First-principles data

Within r2SCAN, La2TiAu4O2 [Pnma] is found to have a mean atomic volume of 19.7 Å3/atom.

Within r2SCAN+rVV10, BaMn4As2Te2 [I4/mmm] is found to have a calculated Eg^dir of 0.76 eV.